Formula  Space group  System  Method  Remark  Result
Hf₃CoGe₂  Pnma  (0 0 1) face, 5.1 Å film  HSE06  -  calculated band gap 0.00 eV
In₂SnO₅  Cmcm  (0 0 1) face, 5.2 Å film  SG4  doubtful: it includes the strain energy of another functional's geometry  surface energy 1.27 J/m2
YRhZn₃Cd  R3m  -  PET-OMat-S (machine-learned potential)  -  volume 17.3 Å³/atom
Nb₄W₃C₃N₄  P3m1  -  PET-OMat-S (machine-learned potential)  -  elastic constant C44 186.2 GPa; Poisson's ratio (Hill average) 0.239
SrPtAl2Si  I4mm  (100) surface, 8.4 Å film  SCAN+rVV10  -  work function 3.91 eV
Sc5Pd4Zn  P4/mmm  -  r2SCAN  -  lattice constant a 3.293 Å; lattice constant c 16.58 Å; density 6.612 g/cm³; mean distance to the nearest neighbour 2.848 Å; shortest distance between two atoms 2.835 Å
Ti₃Ni₃GeSi₂  P-62m  (10-10) face, 10.5 Å film  HSEsol  -  density of states within about 0.2 eV of the Fermi level 0.341 states/eV per atom
NiAgAl₂  P4/mmm  (1 1 0) face, 10.2 Å film  HSE06  -  work function 4.70 eV
Hf2ZrSe2Te4  P3m1  Sb substituting for Se (next to 3 Zr), 1 in 8  HSE06+D3(BJ)  doubtful: it includes the strain energy of another functional's geometry  substitution energy 2.32 eV
Fe₆Ga  R-3m  -  LDA  -  density of states within about 0.2 eV of the Fermi level 0.734 states/eV per atom; spin polarisation near the Fermi level -45.09 %; largest spin moment on one atom 2.475 μB
MAX-phase Ta₂GaC  -  Sn substituting for Ga, 1 in 8  HSE12  -  density of states within about 0.4 eV of the Fermi level 0.274 states/eV per atom
chalcopyrite CdSiP₂  -  Te substituting for Si, 1 in 10  SCAN+rVV10  doubtful: it includes the strain energy of another functional's geometry  substitution energy 3.37 eV
CoNiAuAgSn₄  Cm  -  MACE-MPA-0 (machine-learned potential)  -  volume 20.2 Å³/atom
monoclinic Cu2SiS3  Cc  -  r2SCAN  -  volume 17.4 Å³/atom
TaIr  Pmma  -  BEEF-vdW  -  density of states within about 0.4 eV of the Fermi level 0.779 states/eV per atom
CrFeSi  F-43m  (1 1 0) face, 9.4 Å film  TM  -  surface energy 3.24 J/m2